{"compound": "TiSiS4", "space_group": "P-4m2", "method": "r2SCAN+rVV10", "remark": "without LO-TO splitting", "highest zone-center phonon [cm⁻¹]": 613}